Computed values

CaMn2As2 (I4/mmm) was studied in r2SCAN shifted to the HSE06 gap, where its n∞ equals 3.62, its high-frequency relative permittivity equals 13.1, its n(589 nm) equals 4.00, its long-wavelength birefringence equals 0.294, its optical anisotropy Δn (589 nm) equals 0.715 and its direct absorption onset at α = 1 μm⁻¹ equals 1.30 eV. Within r2SCAN+rVV10, monoclinic HIRb2S (P21/m) is found to have an E_hull of 13 meV atom⁻¹, a cohesive energy of 2.93 eV/atom, a density ρ of 3.18 g/cc and an E_form (SOC) of -1.223 eV/atom.